Calculated properties

[DFT-r2SCAN] Ca₂InSn [P4/mmm]: absorption of a small sphere in water (400 to 700 nm) = 29 μm²/μm³, absorption of a small sphere in water (700 to 1350 nm) = 4.4 μm²/μm³
[DFT-r2SCAN] La₄Ni₃Zn [Pmm2]: absorption of a small sphere in water (400 to 700 nm) = 16 μm²/μm³, absorption of a small sphere in water (700 to 1350 nm) = 5.2 μm²/μm³
[DFT-r2SCAN] ScHfAl₆ [P4/mmm]: absorption of a small sphere in water (400 to 700 nm) = 11 μm²/μm³, absorption of a small sphere in water (700 to 1350 nm) = 7.0 μm²/μm³
[DFT-r2SCAN] AgZn₆Ga [Amm2]: absorption of a small sphere in water (400 to 700 nm) = 7.7 μm²/μm³, absorption of a small sphere in water (700 to 1350 nm) = 0.68 μm²/μm³
[r²SCAN+rVV10] Ba₄SiTeI₂ [P2/m]: absorption of a small sphere in water (400 to 700 nm) = 9.6 μm²/μm³, absorption of a small sphere in water (700 to 1350 nm) = 5.1 μm²/μm³
[DFT-r2SCAN] HfZr₅N₄ [C2/m]: absorption of a small sphere in water (400 to 700 nm) = 19 μm²/μm³, absorption of a small sphere in water (700 to 1350 nm) = 5.5 μm²/μm³
[DFT-r2SCAN] Ta₃InC₂ [P6₃/mmc]: absorption of a small sphere in water (400 to 700 nm) = 10 μm²/μm³, absorption of a small sphere in water (700 to 1350 nm) = 3.1 μm²/μm³
[DFT-r2SCAN] CrAg₇ [Fm3̄m]: absorption of a small sphere in water (400 to 700 nm) = 32 μm²/μm³, absorption of a small sphere in water (700 to 1350 nm) = 2.4 μm²/μm³
[DFT-r2SCAN] Ho5NiPb3 [P63/mcm]: absorption of a small sphere in water (400 to 700 nm) = 16 μm²/μm³, absorption of a small sphere in water (700 to 1350 nm) = 6.3 μm²/μm³
[DFT-r2SCAN] Sc2Pd2Al [Immm]: absorption of a small sphere in water (400 to 700 nm) = 22 μm²/μm³, absorption of a small sphere in water (700 to 1350 nm) = 6.4 μm²/μm³
[DFT-r2SCAN] TiPd₂Au₂ [P2₁/m]: absorption of a small sphere in water (400 to 700 nm) = 8.8 μm²/μm³, absorption of a small sphere in water (700 to 1350 nm) = 4.4 μm²/μm³
[DFT-r2SCAN] TaCrMnGa [F-43m]: absorption of a small sphere in water (400 to 700 nm) = 7.2 μm²/μm³, absorption of a small sphere in water (700 to 1350 nm) = 2.8 μm²/μm³